Simulation summary

At the DD-PBE0 on r2SCAN+rVV10 cells level, amorphous SiO2 with one OH group to six Si (remark: the glass is a bond-switching model) shows a calculated E_gap with localized tail states counted of 10.59 eV.
At the ωB97M-V//ωB97X-D3(BJ) level, gaseous RuH(CO)3 (name: tricarbonylhydridoruthenium) (remark: not checked against measurements) shows a vertical ionisation energy (VIE) of 8.87 eV, an adiabatic ionisation energy of 7.20 eV and an anion VDE of 2.92 eV.
At the scalar-relativistic CCSD(T) level, an isolated pair of neutral As and Mo atoms (lowest electronic state found, spin-unrestricted) (remark: unlike r2SCAN's) shows a number of spin-up minus spin-down electrons with the atoms 1.3 Å apart of 1.
At the RPBE level, Al (Fm-3m) (in shear on (111) along [1-10], other stresses relaxed) (remark: not checked against measurements; in r2SCAN an instability sets in before the peak) shows a shear strain (engineering) at peak stress of 19.6 %.